Computed values

According to HSE06, an Y dopant on a B site in cubic AsB (neutral, Y relaxed off-center, resembling a vacancy-interstitial pair) (remark: from a small supercell, whose images affect the defect strongly) has a d(Y–As) for the 3 closest As neighboring Y or its starting site of 2.48 Å, a spring constant for stretching between yttrium and each of the 3 closest arsenic atoms adjacent to it or to its initial position of 15.0 eV/Å², a d(Y–B) for the 3 closest B neighboring Y or its starting site of 2.67 Å, a spring constant for stretching between yttrium and each of the 3 closest boron atoms adjacent to it or to its initial position of 2.6 eV/Å², an yttrium–arsenic separation for the 4th closest As in the combined coordination environment of Y and its unrelaxed site of 2.94 Å and an Y–As bond-stretching force constant (4th closest As atom among the neighbours of Y and of its original site) of 3.3 eV/Å².

According to PBEsol, an Y dopant on an In site in AsIn (charge state q = 0) has an Y–As distance to the 4 nearest As neighbors of 2.75 Å.